DFT results

Calculations on PbFe₂SnO₆ (Pmn2₁, #31) with r2SCAN meta-GGA (remark: not the ground state) yield a highest spin magnetic moment among all atomic sites of 4.125 μ_B.

With HSE06 hybrid DFT, we obtain for a (100) slab of ScCoNiGe₂ (I4̄m2, #119) (3.8 Å slab) (remark: doubtful) a highest spin magnetic moment among all atomic sites of 1.836 μ_B.

Calculations on RbMgCrF6 (P312) with DFT (PBEsol) yield a highest spin magnetic moment among all atomic sites of 2.507 μ_B.

With LAK, we obtain for kutnohorite CaMnC₂O₆ a highest spin magnetic moment among all atomic sites of 4.572 μ_B.